Computed values

| Compound | Symmetry | Method | Smallest spin wave velocity [km s⁻¹] |
|---|---|---|---|
| Mg6ZnVO8 | P4/mmm | r²SCAN | 1.6 |
| FeCoGaAl | I4̄m2 | r²SCAN | 45 |
| AgCrP₂S₆ | P2/c | r²SCAN | 0.86 |
| Sr₂FeScO₅ | Cmc2₁ | r²SCAN | 0.36 |
| Mg14MnFeO16 | Pmmm | r²SCAN | 0.77 |
| CoF₂ | Pnma | r²SCAN+U | 1.0 |